{"formula": "InAlSTe", "sg": "No. 6", "xc": "PBEsol", "minimum first-shell distance around Al [Å]": 2.303, "longest Al bond length in the first coordination shell [Å]": 2.716}
{"formula": "dialuminum tritelluride", "sg": "No. 9", "xc": "r2SCAN", "minimum first-shell distance around Al [Å]": 2.551, "longest Al bond length in the first coordination shell [Å]": 2.689}
{"formula": "Al4GeO8", "sg": "No. 12", "xc": "r2SCAN", "minimum first-shell distance around Al [Å]": 1.743, "longest Al bond length in the first coordination shell [Å]": 1.992}
{"formula": "Sc2AlN3", "sg": "C2/m", "xc": "HSE06", "minimum first-shell distance around Al [Å]": 2.062, "longest Al bond length in the first coordination shell [Å]": 2.200}